With HSE03+SOC, we obtain for Mg$_2$Ta$_2$O$_7$ (magnesium tantalum oxide) (space group C2/m, #12) an average volume per atom of 14 Å³ per atom.
Calculations on intermetallic Zr$_4$PdZn (space group P4/mmm, #123) with r²SCAN yield an average volume per atom of 20 Å³ per atom.
With rVV10, we obtain for InZn3GaSe6 (space group R3m) an average volume per atom of 25 Å³ per atom.
Calculations on intermetallic Al$_6$Sn$_5$ (space group R$\bar{3}$c, #167) with r²SCAN yield an average volume per atom of 25 Å³ per atom.
With r²SCAN, we obtain for ordered Na$_{0.5}$Li$_{0.5}$ScTe$_2$ (space group I$\bar{4}$, #82) an average volume per atom of 36 Å³ per atom.
Calculations on AgSn$_2$Sb (silver tin antimonide) (space group R3m, #160) with HSE yield an average volume per atom of 27 Å³ per atom.
Calculations on TaNi$_2$Si$_2$ (tantalum nickel silicide) (space group I4/mmm, #139) with mBEEF yield an average volume per atom of 12 Å³ per atom.
With GFN1-xTB (tight binding), we obtain for ordered In$_{0.2}$Al$_{0.8}$P$_{0.2}$As$_{0.8}$ (space group R3m, #160) (-1.5% uniaxial strain along [0001]) an average volume per atom of 22 Å³ per atom.